Calculations on Ti2Cu3Ag3 [P21/m] (2 + 2 superlattice) with PBEsol yield an E_form of 0.01 eV/atom.
With PBEsol, we obtain for Mg2YGe2 [I4/mmm] an E_form of -0.48 eV/atom.
With PET-OMat-S (machine-learned potential), we obtain for ordered Zr0.5Ti0.5Ir2Cu [P4/mmm] (periodic 2/2 multilayer) an E_form of -0.54 eV/atom.
Calculations on MoWRhCo [Pmmm] (periodic 1/1 multilayer) with SevenNet-l3i5 (machine-learned potential) yield an E_form of -0.08 eV/atom.
With PBEsol, we obtain for PuRh3B2 [P6/mmm] an E_form of -0.66 eV/atom.
With PBEsol, we obtain for Nb2Mo2C3 [R3m] (periodic 4/4 multilayer) an E_form of -0.34 eV/atom.
Calculations on ordered Nb2Co2In0.5Ga0.5 [Pmc21] (periodic 2/2 multilayer) with PBEsol yield an E_form of -0.22 eV/atom.
Calculations on ordered Zr2Te0.25Se0.5S0.25 [P2/m] (periodic 2/2 multilayer) with r2SCAN yield an E_form of -0.96 eV/atom.
Calculations on ordered Hf1.5Zr1.5Ru2Ir [Pmma] (periodic 2/2 multilayer) with PBEsol yield an E_form of -0.74 eV/atom.
Calculations on Zr4IrCu [P4/mmm] with LDA (remark: doubtful: it includes the strain energy of another functional's geometry) yield an E_form of -0.33 eV/atom.
Calculations on Na2TiAlTe4 [P-3m1] (periodic 1/1 multilayer) with r2SCAN yield an E_form of -0.87 eV/atom.
With PBEsol, we obtain for AsTeS2 [P1] an E_form of -0.01 eV/atom.
With r2SCAN-L, we obtain for ZrNiAuSi2 [I-4m2] (remark: doubtful: it includes the strain energy of another functional's geometry) an E_form of -0.43 eV/atom.
With r2SCAN, we obtain for MgYCuAsP [P3m1] (periodic 1/1 multilayer) an E_form of -1.02 eV/atom.
With PBEsol, we obtain for Pd2AgHg [P4/mmm] an E_form of -0.16 eV/atom.
Calculations on Nb2S [P4/nmm] with GAM (remark: doubtful: it includes the strain energy of another functional's geometry) yield an E_form of -0.41 eV/atom.